First-principles data

formula & symmetry & functional & result \\
\hline
Hg$_{2}$PCl$_{2}$ & C2/m & r2SCAN+rVV10 shifted to the HSE06 gap & refractive index at 589 nm nearly normal to the bc plane 2.54; n$_{b}$(589 nm) 2.64; n(589 nm) at 9° from c 2.67 \\
Ga$_{2}$Au$_{3}$Ba$_{3}$ & Cmcm & r2SCAN & DOS(E$_{F}$) 0.61 per eV per atom \\
Tc$_{2}$ScU & P4/mmm & r2SCAN & U local moment 0.33 Bohr magnetons; Tc local moment -0.08 Bohr magnetons \\
PtCa$_{5}$ & C2/m & r2SCAN & magnetisation μ$_{0M}$ 0.005 T; spin polarization at the Fermi level -2 % \\
C$_{28}$H$_{28}$CoN$_{2}$O$_{12}$ & P-1 & r2SCAN+rVV10 & calculated smallest valence-to-conduction band separation at the same k-point 1.40 eV \\
Ga$_{2}$IrSc & P2$_{1}$/m & r2SCAN & principal EFG component V$_{zz}$ at the Sc site -4.32 ×10²¹ V/m²; η of the EFG at Sc 0.75; absolute value of the nuclear quadrupole coupling constant of scandium 23.0 MHz; highest Sc NQR frequency 4.62 MHz; principal EFG component V$_{zz}$ at the Ga site 4.93 ×10²¹ V/m²; η of the EFG at Ga 0.09 \\
Bi$_{3}$Rh$_{2}$ & R-3c & r2SCAN & average partial charge on rhodium by Bader partitioning -0.53 e; average partial charge on bismuth by Bader partitioning 0.35 e \\
Pt$_{3}$Ru$_{3}$V$_{2}$ & Pmmm & r2SCAN & DOS(E$_{F}$) 0.48 per eV per atom \\